First-principles data

With SevenNet-0 (machine-learned potential), we obtain for AlGa2AuIr2Ti3 [Amm2] a Hill-averaged shear modulus G_H of 31.70 GPa, a polycrystalline Young's modulus (Hill) of 88.49 GPa, a Poisson's ratio (Voigt–Reuss–Hill average) of 0.396, an isotropic aggregate V_P of 4.205 km s⁻¹, a transverse acoustic velocity v_T in polycrystalline form of 1.746 km s⁻¹ and an elastic Debye temperature θ_D of 234.3 K. Calculations on AlPt2Pd2 [C2/m] with EAM (force field) yield a Hill-averaged shear modulus G_H of 58.05 GPa, a polycrystalline Young's modulus (Hill) of 160.5 GPa, a Poisson's ratio (Voigt–Reuss–Hill average) of 0.382, an isotropic aggregate V_P of 4.647 km s⁻¹, a transverse acoustic velocity v_T in polycrystalline form of 2.029 km s⁻¹ and an elastic Debye temperature θ_D of 277.6 K.